Neutral interstitial aluminum in Al7P5As2 in R3m, no. 160 (relative to the pure elements, supercell of 56 atoms) was studied in vdW-DF-cx (remark: doubtful: it includes the strain energy of another functional's geometry), where its defect formation energy equals 3.5 eV.

The (100) surface of Ca4GeS5 in I4 (4.4 Å film) was studied in HSE06, where its theoretical E_gap equals 2.0 eV.

Within PET-OMAD-S (machine-learned potential), Ge9C in Cm is found to have an average volume per atom of 20 A^3/atom.

Within r2SCAN+SOC, neutral interstitial hafnium in Hf3GaN in Cmcm, no. 63 (relative to the pure elements, supercell of 30 atoms) (remark: doubtful: it includes the strain energy of another functional's geometry) is found to have a defect formation energy of 6.6 eV.

Indium on the gallium site (site 2 of 3) in Cu4Ga3AlO8 in P2/m, no. 10 (sublattice concentration 1/6) was studied in r2SCAN, where its lattice parameter a equals 5.181 Å, its length of lattice vector b equals 2.978 Å, its unit cell dimension c equals 11.40 Å, its average bond length at the dopant site (6 nearest neighbors) equals 2.116 Å and its atomic volume change ΔΩ/Ω0 equals 3.289 %.

Within r2SCAN+SOC, Ba3Cu4P4 in P-3m1, no. 164 is found to have a D(E) averaged from about 0.4 eV below to about 0.4 eV above EF of 0.405 states/eV per atom.

Within r2SCAN+SOC, a neutral H vacancy in a sheet of LuHCl (24-atom cell) (remark: doubtful) is found to have a WF of 3.7 eV.

Within r2SCAN, Au6CuIn2 in P42/mnm, no. 136 is found to have an average volume per atom of 18 A^3/atom.

Within r2SCAN, the (001) surface of Mg8AuAl2 in Immm (21.4 Å film) is found to have a surface energy per unit area of 0.8 J/m^2.

A film, in (0001) orientation, of Pd3Cu (≈9 Å thick, Cu → Mn substitution at the outermost Cu sites) was studied in r2SCAN, where its WF equals 4.9 eV.

Within SevenNet-l3i5+D3(BJ) (machine-learned potential), BaOsF6 in R-3, no. 148 is found to have a K0 of 43 GPa.

TiHfZrTaSe8 in Cm was studied in r2SCAN+D3(BJ), where its density equals 6.635 g/cm³, its mean nearest-neighbor separation equals 2.593 Å, its lattice parameter a equals 13.87 Å, its length of lattice vector b equals 3.633 Å, its unit cell dimension c equals 12.63 Å and its conventional unit cell angle β equals 117.3 °.